DFT results

crystal & symmetry & method & remark & energy of mixing from Ba3As2S8 and Ba3Bi2S8 in the P-3m1 structure [meV/atom] \\
\hline
BiBa3AsS8 & P3m1 & PBEsol & doubtful: the cell and its end members may not have kept one structure & 10.15 \\